First-principles data

At the DFT-HSE06 level, Al2Au4ScTi (P4/mmm) shows a density of states within about 0.2 eV of the Fermi energy of 0.250 states/eV per atom.
At the vdW-DF-cx level, BaNiP2V (I-4m2) (biaxial ε∥ = +0.8%, (110) plane) shows a density of states within about 0.2 eV of the Fermi energy of 0.470 states/eV per atom, a spin polarisation of the electronic states near the Fermi level of 48.28 % and a largest local spin magnetic moment μ_spin of 0.837 μ_B.
According to rSCAN, Ru3Cu2Al5 (P4/mmm) has a density of states within about 0.2 eV of the Fermi energy of 0.487 states/eV per atom.
At the mBEEF level, HfIrPdSc (F-43m) shows a density of states within about 0.2 eV of the Fermi energy of 0.605 states/eV per atom and an average electron speed at the Fermi level of 4.897 10⁵ m/s.
According to DFT-PBEsol, Be5Ti (P6/mmm) has a density of states within about 0.2 eV of the Fermi energy of 0.322 states/eV per atom, a Hill-averaged shear modulus GH of 137.2 GPa, a Young's modulus E in the Hill approximation of 304.6 GPa, a c11 of 289.3 GPa, a c12 of 64.14 GPa and a c13 of 40.14 GPa.
At the DFT-PBEsol level, Ga2Ru3Zn (P4/mmm) shows a density of states within about 0.2 eV of the Fermi energy of 1.078 states/eV per atom, a Hill-averaged shear modulus GH of 97.03 GPa, a Young's modulus E in the Hill approximation of 253.8 GPa, a c11 of 300.3 GPa, a c12 of 181.0 GPa and a c13 of 180.7 GPa.
According to DFT-r2SCAN, MgAlIn2 (I-4m2) has a density of states within about 0.2 eV of the Fermi energy of 0.374 states/eV per atom and an average electron speed at the Fermi level of 13.16 10⁵ m/s.
According to WC, Cd6Ga2N (Fm-3m) has a density of states within about 0.2 eV of the Fermi energy of 0.379 states/eV per atom.